DFT results

Calculations on the etch step (*O)SiF3 + COF2(g) → *OCOF + SiF4(g) (COF2 breaking the last Si-O back bond; once the site has reacted with 2 HF) on α-cristobalite SiO2(101) surface with a coverage of 4.9 F/nm² (cell area 1.63 nm²) with HSE06-D3(BJ)//r2SCAN+rVV10 with a ωB97M-V cluster correction (remark: not checked against measurements; a better way to the gas may need less) yield an E_des of the gaseous product of 0.28 eV.